{"compound": "wurtzite GaN", "space_group": "P63mc", "system": "Cd on Ga's site next to interstitial Be, charge +1, C1 but nearly Cs symmetry", "method": "PBEsol at r2SCAN's lattice", "defect bond length d_Be-N (shortest) [Å]": 1.617}